First-principles data

otherwise H-covered Si(001)-2×1, reaction SiHCl3(g) → SiHCl2* + Cl* (dissociative adsorption; SiHCl2 goes to the Si atom and Cl to the Ga atom) at the two atoms of one dimer (bare Si and bare Ga), 2.36 nm² cell / HSE06-D3(BJ)//r²SCAN+rVV10 (remark: not checked against measurements; its electronic state is in doubt) / energy of reaction, from isolated reactants to product -1.50 eV
reaction W(OH)F$_{4}$* + H* → WF$_{4}$* + H$_{2}$O* on the W(110) surface / RPBE//rev-vdW-DF2 (remark: this method puts whole depositions too far uphill) / reaction energy with each species adsorbed separately 0.61 eV
clean Pt(111) surface, reaction MoOCl4 → MoOCl3* + Cl*, 1.07 nm² supercell / RPBE//r²SCAN+rVV10 (remark: not checked against measurements; its electronic state is in doubt) / reaction energy to the adsorbed products, relative to the separated reactants -0.03 eV
clean Mo(110) surface, reaction HfCl4 → HfCl3* + Cl* at a full inhibitor layer of ethanol (bound by EtOH → C2H5O* + ½ H2; 5.9 per nm²), 1.54 nm² supercell / r²SCAN+rVV10 (remark: not checked against measurements; includes a rearrangement of the surface; the inhibitors move aside, over an unknown barrier) / reaction energy to the adsorbed products, relative to the separated reactants -1.61 eV
the reaction Ta(CH3)Br4* → TaBr4* + CH3* on Al-terminated Al3Ta(110) / optB88-vdW//rev-vdW-DF2 (remark: this method puts whole depositions too far uphill) / reaction energy with each species adsorbed separately -0.94 eV
dissociation of adsorbed C$_{2}$H$_{2}$ into adsorbed CHC and an adsorbed H atom on Ni-terminated δ-Ni$_{2}$Si(100) (axes b < a < c) / RPBE//rev-vdW-DF2 (remark: not checked against measurements) / reaction energy with each species adsorbed separately 0.50 eV
reaction NbH2Cp2* → NbH2(Cp)* + (Cp)* on Si-terminated NbSi2(10-12) / rev-vdW-DF2 (remark: this method puts whole depositions too far uphill; the surface itself rearranges) / reaction energy with each species adsorbed separately -0.92 eV
CoH(PF$_{3}$)$_{2}$(ads) → Co(PF$_{3}$)$_{2}$(ads) + H(ads) on Si-terminated CoSi$_{2}$(111) / rev-vdW-DF2 (remark: this method puts whole depositions too far uphill) / reaction energy with each species adsorbed separately -0.34 eV
surface reaction MoI$_{4}$* + H* → MoI$_{3}$* + HI* on the Si-terminated (112) surface of tetragonal MoSi$_{2}$ / rev-vdW-DF2 (remark: this method puts whole depositions too far uphill) / reaction energy with each species adsorbed separately -0.13 eV
a-SiOₓ (x = 1.75, Si$_{40}$O$_{70}$ model), reaction Si-O + H2O → Si-OH + H-O of one molecule with one Si-O bond, site-averaged over 3 representative bonds / r²SCAN+rVV10 (remark: this method missed its lab check on reaction energies; the glass is a bond-switching model) / overall reaction energy from the free gas molecule and guest-free glass to the product (negative if downhill) 0.58 eV
amorphous HfO2 with 6.7 OH per nm², reaction O-H* + Hf(OtBu)4 → O-Hf(OtBu)3* + tBuOH (Hf(OtBu)4 = tetrakis(tert-butoxo)hafnium) at a full inhibitor layer of butanethiol (bound by BuSH + OH* → C4H9S* + H2O; 3.3 per nm²), 1.19 nm² cell / HSE06-D3(BJ)//r²SCAN+rVV10 (remark: not checked against measurements; a surface atom is drawn up, over an unknown barrier; one patch of a glass that a learned potential made) / reaction energy to the adsorbed products, relative to the separated reactants 0.15 eV / net reaction energy with reactants and products at infinite separation 0.40 eV
decomposition of chemisorbed or physisorbed CO$_{2}$ to surface-bound CO and O on Al/Ni-terminated NiAl(110) / r²SCAN+rVV10//rev-vdW-DF2 (remark: not checked against measurements) / reaction energy with each species adsorbed separately -0.66 eV
Langmuir–Hinshelwood step NH$_{3}$* + O* → NH$_{2}$* + OH* on the Al-terminated (110) face of γ-TiAl / optB88-vdW//rev-vdW-DF2 (remark: not checked against measurements) / reaction energy with each species adsorbed separately 0.69 eV
reaction TaCp2* → Ta(cyclo[CCHCHCHCH])(Cp)* + H* on Si-terminated TaSi2(10-12) / rev-vdW-DF2 (remark: this method puts whole depositions too far uphill) / reaction energy with each species adsorbed separately -0.97 eV
amorphous Si3N4 with 4.3 NH2 and 4.3 NH per nm², reaction N-H* + Hf(NMe2)4 → N-Hf(NMe2)3* + HNMe2 (Hf(NMe2)4 = tetrakis(dimethylamido)hafnium), 1.16 nm² cell / optB88-vdW//r²SCAN+rVV10 (remark: not checked against measurements; includes a surface proton's move; its edge-sharing tetrahedra may be unusually reactive; one patch of a glass that a learned potential made; the slab has a lower form) / reaction energy to the adsorbed products, relative to the separated reactants -1.04 eV / net reaction energy with reactants and products at infinite separation -0.40 eV / reaction energy including product desorption, relative to the separated reactants, with the surface annealed -1.14 eV / desorption energy E$_{des}$ of the gas-phase product 0.64 eV
bond scission of adsorbed CH$_{3}$CH(CH$_{2}$)NC that gives CH$_{3}$C(CH$_{2}$)NC* and H* on nickel (111) / optB88-vdW//rev-vdW-DF2 (remark: not checked against measurements) / reaction energy with each species adsorbed separately -0.18 eV
MoO(NH)Cl$_{3}$* → MoO(NH)Cl$_{2}$* + Cl* on the Mo/N-terminated β-Mo$_{2}$N(001) surface / r²SCAN+rVV10//rev-vdW-DF2 (remark: this method puts whole depositions too far uphill) / reaction energy with each species adsorbed separately -0.94 eV
decomposition of chemisorbed or physisorbed CH$_{3}$CH$_{2}$CH to surface-bound CH$_{3}$CH$_{2}$C and H on Al/Sc-terminated Al$_{3}$Sc(111) / optB88-vdW//rev-vdW-DF2 (remark: not checked against measurements) / reaction energy with each species adsorbed separately 0.49 eV
glassy CaMgSi$_{2}$O$_{6}$, reaction Ca-O + H2O → Ca-OH + H-O of one molecule with one Ca-O bond, at one 2.45 Å bond picked for a low transition state and for a low product, with the attacked Ca bonded to 5 O, and the leaving O to 1 Si, 1 Mg and 1 Ca at angles of 98° and 137° to the bond / r²SCAN on r²SCAN+rVV10 geometries (remark: the same calculation in r2SCAN+rVV10 missed its lab check on reaction energies; a learned potential made the glass; other bonds change too; the search is unsure in glasses with a metal) / overall reaction energy from the free gas molecule and guest-free glass to the product (negative if downhill) -0.99 eV
(101) surface of α-cristobalite SiO$_{2}$ with 4.9 single Si-OH groups per nm², reaction OH* + aniline → NHPh* + H2O, 1.63 nm² supercell / r²SCAN+rVV10 (remark: not checked against measurements) / reaction energy to the adsorbed products, relative to the separated reactants 0.08 eV / net reaction energy with reactants and products at infinite separation 0.70 eV / reaction energy including product desorption, relative to the separated reactants, with the surface annealed 0.17 eV / desorption energy E$_{des}$ of the gas-phase product 0.62 eV
the reaction Ni(acac)2* → Ni(acac)* + acac* on Si-terminated NiSi2(111), acac: acetylacetonate / optB88-vdW//rev-vdW-DF2 (remark: this method puts whole depositions too far uphill) / reaction energy with each species adsorbed separately -1.65 eV
the reaction SiOCH(CH2N(CH3)2)(CH3)* → dmap* + Si* on Cu(111), dmap: 1-dimethylamino-2-propoxide / rev-vdW-DF2 (remark: not checked against measurements) / reaction energy with each species adsorbed separately 0.75 eV
conversion of the ring species cyclo[C(CHC)CHCCHCHCH]* to cyclo[C(CHC)CCCHCHCH]* with release of H* onto Ru(10$\bar{1}$1) / rev-vdW-DF2 (remark: not checked against measurements) / reaction energy with each species adsorbed separately -0.19 eV
CH$_{2}$-bridged OSG (SiCOH) with CH$_{2}$ at 25% of the bridging sites (modeled as Si$_{32}$C$_{16}$O$_{48}$H$_{32}$), reaction Si-O + H2O → Si-OH + H-O of one molecule with one Si-O bond, one typical bond, r = 1.64 Å, θ(Si–O–Si) = 131°, nearest neighbors of attacked Si: 2 O and 2 C, of leaving O: 2 Si / rev-vdW-DF2 on r²SCAN+rVV10 geometries (remark: the same calculation in r2SCAN+rVV10 missed its lab check on reaction energies; the glass is a bond-switching model) / overall reaction energy from the free gas molecule and guest-free glass to the product (negative if downhill) 0.78 eV
the reaction CH3C* → CH2C* + H* on Si-terminated ZrSi2(021) (axes c < a < b) / r²SCAN+rVV10//rev-vdW-DF2 (remark: not checked against measurements) / reaction energy with each species adsorbed separately 0.22 eV
amorphous Al$_{2}$O$_{3}$ film surface with an areal OH density of 7.2/nm², reaction [C4H12NSi]* + Mo(CO)6 → [C4H12NSi]Mo(CO)5* + CO at a full inhibitor layer of bis(dimethylamino)dimethylsilane (bound by SiMe2(NMe2)2 + H* → SiC4H12N* + C2H7N; 1.8 per nm²), 1.11 nm² supercell / HSE06-D3(BJ)//r²SCAN+rVV10 (remark: not checked against measurements; one patch of a glass that a learned potential made; the slab has a lower form) / reaction energy to the adsorbed products, relative to the separated reactants 0.36 eV / net reaction energy with reactants and products at infinite separation 0.56 eV
H-terminated InN(0001) apart from the reaction site, reaction NH2* + H* → NH* + H2(g) (elimination from an adsorbed fragment; the group's H leaves with the other site's H) at two neighbouring top atoms (In-NH2 and In-H), θ_H = 0.75 ML, cell area 1.30 nm² / RPBE//r²SCAN+rVV10 (remark: not checked against measurements; the surface rearranged as it relaxed) / E$_{rxn}$ to fully separated products 0.92 eV / energy change of reaction up to the adsorbed products 0.95 eV / desorption energy E$_{des}$ (gaseous product) -0.03 eV
glassy AlN, reaction Al-N + HF → Al-F + H-N of one molecule with one Al-N bond, one typical reaction site, bond length 1.99 Å, first shell of the attacked Al: 4 N, of the leaving N: 4 Al at 102°, 103° and 126° to the bond / r²SCAN+rVV10 (remark: this method missed its lab check on reaction energies; a learned potential made the glass; other bonds change too; the search is unsure in glasses with a metal; the molecule falls apart with no barrier) / overall reaction energy from the free gas molecule and guest-free glass to the product (negative if downhill) -0.56 eV
amorphous Si2N2O, reaction Si-O + H2 → Si-H + H-O of one molecule with one Si-O bond, at one 1.68 Å bond picked for a low product, with the attacked Si bonded to 3 O and 1 N, and the leaving O to 2 Si at an angle of 89° to the bond / rev-vdW-DF2 on r²SCAN+rVV10 geometries (remark: the same calculation in r2SCAN+rVV10 missed its lab check on reaction energies; a learned potential made the glass; other bonds change too) / overall reaction energy from the free gas molecule and guest-free glass to the product (negative if downhill) 0.00 eV
reaction Ir(MeCp)(chd)* + O* → Ir(cyclo[C(CH2)CHCHCHCH])(chd)* + OH* on Ir(211), chd: 1,3-cyclohexadiene / r²SCAN+rVV10//rev-vdW-DF2 (remark: this method puts whole depositions too far uphill; a pose with a barely broken bond is lower) / reaction energy with each species adsorbed separately -1.05 eV
H/Si(110) surface, H-covered everywhere but the reaction site, reaction Si2H5* → SiH* + SiH4(g) (elimination from an adsorbed fragment; the group's SiH3 leaves with one of its own H atoms) at two bonded surface atoms (Ge-Si2H5 and Ge-H), 1.25 nm² surface cell / ωB97M-V//r²SCAN+rVV10 (remark: not checked against measurements) / E$_{rxn}$ to fully separated products 2.13 eV
amorphous TiO$_{2}$ film surface with an areal OH density of 4.1/nm², reaction O-H* + HfCl4 → O-HfCl3* + HCl at a full inhibitor layer of trimethoxy(propyl)silane (bound by Si(nPr)(OMe)3 + H* → SiC5H13O2* + CH4O; 2.0 per nm²), less one molecule per cell,, 1.46 nm² supercell / optB88-vdW//r²SCAN+rVV10 (remark: not checked against measurements; one patch of a glass that a learned potential made) / reaction energy to the adsorbed products, relative to the separated reactants -1.24 eV / net reaction energy with reactants and products at infinite separation -0.68 eV